At the DFT-r2SCAN level, DyNbO4 (C2/c) shows a C11 of 240 GPa, a C12 of 78.9 GPa, a C13 of 159 GPa, a C22 of 239 GPa, a C23 of 94.2 GPa and a C33 of 285 GPa.

According to DFT-r2SCAN, LaPt2Zn3 (C2/m) has a bandgap calculated with spin–orbit coupling (SOC) of 0.00 eV.

According to DFT-r2SCAN, Ba2MoO5 (Pna21) has a C44 of 43.5 GPa, a C55 of 31.4 GPa and a C66 of 45.7 GPa.

According to DFT-r2SCAN, Na2Zn3Cl8 (#166) has a shortest Zn–Cl bond length of 2.46 angstrom and a shortest Na–Cl bond length of 2.78 angstrom.